| Crystal | Symmetry | Method | Remark | Result |
|---|---|---|---|---|
| Zr4CuGe | I422 | r2SCAN | - | mean net atomic charge of Zr from Bader analysis 0.75 e; mean net atomic charge of Cu from Bader analysis -1.28 e; mean net atomic charge of Ge from Bader analysis -1.72 e |
| YFe5P3 | Pnma | r2SCAN | - | mean Y Bader volume 13.6 Å^3; mean Fe Bader volume 11.1 Å^3; mean P Bader volume 16.9 Å^3 |
| monoclinic calcium gold silicide Ca4Au5Si3 | Cm | r2SCAN | - | N(EF) 0.37 per eV per atom |
| orthorhombic Er5Pd2In4 intermetallic | Pbam | r2SCAN | metallic, and in good metals electrons carry most of the heat | bulk-to-shear modulus ratio 1.92; longitudinal wave speed cL 3.65 km s⁻¹; shear wave velocity 2.02 km s⁻¹; vm 2.25 km s⁻¹; ΘD 234 K; theoretical minimum κL 0.52 W m⁻¹ K⁻¹ |
| tetragonal La2Bi2TeSe | P4mm | r²SCAN+rVV10 | - | centroid of the occupied Bi 6p PDOS (EF = 0) -2.30 eV; n(Te 5s) per atom summed over filled states 1.6; centroid of the occupied Te 5s PDOS (EF = 0) -10.80 eV; n(Te 5p) per atom summed over filled states 4.4; centroid of the occupied Te 5p PDOS (EF = 0) -2.48 eV; n(Se 4p) per atom summed over filled states 4.6 |
| tetragonal Mg4PtZn3 intermetallic | P4/mmm | r2SCAN | - | mean net atomic charge of Mg from Bader analysis 1.57 e; mean net atomic charge of Pt from Bader analysis -2.08 e; mean net atomic charge of Zn from Bader analysis -1.40 e |
| tetragonal ScNb4Ru5 intermetallic | P4/mmm | r2SCAN | - | ωp 4.24 eV; square root of the mean-square Fermi velocity 3.47 ×10⁵ m/s; ρ·λ 10.9 ×10⁻¹⁶ Ω m²; minimum plasma energy ħω_p 2.73 eV; ħω_p (max) 4.82 eV; electrical resistivity times electron mean free path (ρ·λ) for transport along the best axis 8.44 ×10⁻¹⁶ Ω m² |
| tetragonal LaMg9Al2 intermetallic | I41/amd | r2SCAN | - | ωp 2.84 eV; square root of the mean-square Fermi velocity 3.72 ×10⁵ m/s; ρ·λ 24.4 ×10⁻¹⁶ Ω m²; minimum plasma energy ħω_p 2.71 eV; ħω_p (max) 3.09 eV; electrical resistivity times electron mean free path (ρ·λ) for transport along the best axis 21.2 ×10⁻¹⁶ Ω m² |
| monoclinic Ba2GaSbO | P21/m | r²SCAN+rVV10 | - | effective mass of electrons 0.24 mₑ |
| monoclinic SrHCl3 | P21/c | r²SCAN shifted to the HSE06 gap | - | long-wavelength refractive index 1.69; high-frequency dielectric constant 2.85; RI at 589 nm 1.71; static electronic birefringence 0.130; double refraction for 589 nm light 0.138; Abbe coefficient 47 |
| tetragonal yttrium hafnium rhodium boride Y2HfRh5B2 | P4/mbm | r2SCAN | - | mean Y Bader volume 13.2 Å^3; mean Hf Bader volume 13.5 Å^3; mean Rh Bader volume 18.5 Å^3; mean B Bader volume 8.4 Å^3 |
| monoclinic ordered Sr0.2Ca0.8S | C2/m | r2SCAN | - | effective electron mass at 22° to the ab-plane normal 0.44 mₑ; electron effective mass perpendicular to that direction 0.43 mₑ |